Task: estimate the r²SCAN result for vacancy-mediated indium diffusion in cubic HfC in No. 225 (on C's site, paired with a vacancy of C) (remark: not checked against measurements).
Answer: vacancy–solute binding energy, positive for attraction 0.09 eV